Computed values

scalar-relativistic r²SCAN run on free pair of neutral krypton and bismuth atoms, lowest electronic state found, head-on collision, vs. center-of-mass energy (remark: not checked against measurements; lacks spin-orbit coupling, which matters here) finished: distance of closest approach r0 at E = 1 eV = 2.793 Å, distance of closest approach r0 at E = 3 eV = 2.337 Å, distance of closest approach r0 at E = 10 eV = 1.924 Å, distance of closest approach r0 at E = 30 eV = 1.600 Å, distance of closest approach r0 at E = 100 eV = 1.262 Å
ωB97M-V without VV10//ωB97X-D3(BJ) run on gaseous InH2(iPr), name: dihydrido(isopropyl)indium (remark: not checked against measurements) finished: mean static electronic polarisability = 11.8 Å³
PBEsol + Boltzmann transport with a constant relaxation time run on Zr₅Sb₃As in P6₃/mcm, No. 193, cell and coordinates from the r²SCAN meta-GGA (remark: the same calculation in r2SCAN missed its lab check on Hall coefficients for a constant mean free path; a component's sign depends on the scattering that is assumed) finished: 295 K ordinary Hall coeff. (low field, B along a, − for electrons, + for holes) = -7.58 ×10⁻¹⁰ m³/C, initial slope dρ_H/dB of the ordinary Hall resistivity at 295 K for B ∥ c (negative if electron-like) = -2.13 ×10⁻¹⁰ m³/C, orientation-averaged normal Hall coefficient at 295 K (low field, negative for n-type conduction) = -5.76 ×10⁻¹⁰ m³/C
r²SCAN+rVV10 run on one Hf atom on free-standing monolayer h-BN with a single B vacancy, where it lands finished: Bader partial charge of hafnium = 1.70 e, Hirshfeld spin moment of Hf = 0.90 μ_B, total magnetization = 1 μ_B, shortest Hf–N distance d_min = 1.97 Å